{"formula": "orthorhombic SrNiZr₂N₄ (strontium nickel zirconium nitride)", "sg": "No. 63", "xc": "DFT-r2SCAN", "states at the Fermi level per eV per atom of its element (Sr 4d)": 0.034, "states at the Fermi level per eV per atom of its element (Ni 3d)": 0.50, "states at the Fermi level per eV per atom of its element (Zr 4d)": 0.056, "states at the Fermi level per eV per atom of its element (N 2p)": 0.098}
{"formula": "tetragonal Ti₂Fe₂Co₂InAl", "sg": "No. 115", "xc": "DFT-r2SCAN", "reflectance (450 nm) [%]": 54, "reflectance (550 nm) [%]": 49, "reflectance (633 nm) [%]": 45, "reflectance (650 nm) [%]": 44}
{"formula": "Mg3Rh2Pt", "sg": "P-3m1", "xc": "DFT-r2SCAN", "volume [Å³/atom]": 14.9}
{"formula": "Li2In2Te3S", "sg": "C2", "xc": "r2SCAN+rVV10", "quadrupole coupling size (In) [MHz]": 28.5, "highest NQR line (In) [MHz]": 4.72, "field gradient Vzz (S) [×10²¹ V/m²]": -9.72, "field gradient's asymmetry (S)": 0.86, "quadrupole coupling size (S) [MHz]": 16.3, "highest NQR line (S) [MHz]": 9.10}
{"formula": "monoclinic Eu₂AmTaO₆ (europium americium tantalum oxide)", "sg": "No. 14", "xc": "DFT-r2SCAN", "mean Bader charge (Eu) [e]": 1.69, "mean Bader charge (Am) [e]": 1.87, "mean Bader charge (Ta) [e]": 2.96, "mean Bader charge (O) [e]": -1.37}
{"formula": "Y2Ni4CuGa3", "sg": "P-4m2", "xc": "DFT-r2SCAN", "states at the Fermi level [per eV per atom]": 0.59}
{"formula": "tetragonal intermetallic CaIn₈", "sg": "No. 139", "xc": "DFT-r2SCAN", "mean Bader basin volume (Ca) [Å³]": 15.4, "mean Bader basin volume (In) [Å³]": 27.7}
{"formula": "monoclinic CaAl₂TiO₆ (calcium aluminum titanium oxide)", "sg": "No. 15", "xc": "DFT-r2SCAN", "energy above hull [meV/atom]": 93, "cohesive energy [eV/atom]": 6.38, "density [g/cm³]": 3.17}
{"formula": "orthorhombic NiHf₈Te₆ (nickel hafnium telluride)", "sg": "No. 59", "xc": "DFT-r2SCAN", "nearest neighbours (Ni–Hf) [Å]": 2.62, "nearest neighbours (Hf–Te) [Å]": 2.85}
{"formula": "rhombohedral AcIClF", "sg": "No. 160", "xc": "DFT-HSE06", "calculated least direct gap [eV]": 4.70, "calculated band gap with spin-orbit coupling [eV]": 4.32, "calculated least direct gap with spin-orbit coupling [eV]": 4.34}
{"formula": "monoclinic Sr₂NCl₃", "sg": "No. 12", "xc": "r2SCAN+rVV10", "mean electron effective mass [m_e]": 11.00}
{"formula": "Gd2W4O15", "sg": "P21/c", "xc": "DFT-r2SCAN", "net magnetic moment [μB/atom]": 0.00}